Crystal; Case; Functional; Remark; Energy of the transition state relative to the gas-phase reactant [eV]
reaction CO* → C* + O* on Mo(110) precovered with 2.3 acac per nm²; 1.75 nm² cell, acac: acetylacetonate; r²SCAN+rVV10//rev-vdW-DF2; "the same calculation in rev-vdW-DF2 missed its lab check on clean surfaces' barriers; the layer has a lower arrangement that the search missed; any barrier to entering the layer is left out"; -1.38
the reaction Ru(C2H5)Cp(CO)2* → RuCp(CO)2* + C2H5* on Ru(10-15) precovered with 8.9 O per nm²; 1.69 nm² cell; r²SCAN+rVV10//rev-vdW-DF2; "the same calculation in rev-vdW-DF2 missed its lab check on clean surfaces' barriers; the layer has a lower arrangement that the search missed; the program warned about an electronic state; the layer rearranges into a higher form than its reference, and a lower one may exist; the search may have missed a lower arrangement of the layer"; -1.19